bare Mo(110) surface relative to amorphous SiO2 with 4.1 OH nm⁻², initial uptake of Mo(C6H6)2 after the inhibitor acetylacetone (enol) (100 Pa; a full layer wherever it stays), precursor pressure of 10 Pa by transition-state theory on optB88-vdW//r2SCAN+rVV10 (no better than guessing on published processes) (remark: r2SCAN+rVV10 missed its lab check on sticking probabilities; first steps on ideal surfaces, not a film's selectivity; one patch of a glass that a learned potential made; the limits are for a further step that takes 1 s or no time; the slab has a lower form; this approach missed its lab check on selectivity; uptake on Mo(110) is rough; uptake on SiO2 may be too low) => lower limit of log10 of the uptake-rate ratio Mo(110)/SiO2 at 150 °C -21.5, lower limit of log10 of the uptake-rate ratio Mo(110)/SiO2 at 250 °C -17.1, lower limit of log10 of the uptake-rate ratio Mo(110)/SiO2 at 350 °C -13.9, upper end of the range of log10(rate on Mo(110) / rate on SiO2) for uptake at 150 °C -18.1, upper end of the range of log10(rate on Mo(110) / rate on SiO2) for uptake at 250 °C -11.4, upper end of the range of log10(rate on Mo(110) / rate on SiO2) for uptake at 350 °C -6.8